Simulation summary

compound & symmetry & method & lowest optical phonon at the zone centre (negative if imaginary) [cm⁻¹] \\
\hline
vacancy-ordered double perovskite Cs2TeCl6 & Fm-3m & PET-OMAD-S (machine-learned potential) & 42.30 \\